Ca₃In₂As₄ (space group Pnnm), In-on-As antisite defect (In_As), 4g site at (0.23, 0.83, 0)
functional: r²SCAN+rVV10 with HSE06 band edges
zero phonon line (hole capture at charge -1): 0.46 eV
relaxation energy (hole capture at charge -1): 0.16 eV
mean phonon energy (hole capture at charge -1): 20 meV
lower bound on the Huang Rhys factor (hole capture at charge -1): 8.0
classical barrier to nonradiative capture (hole capture at charge -1): 0.14 eV
emission peak if radiative (hole capture at charge -1): 0.30 eV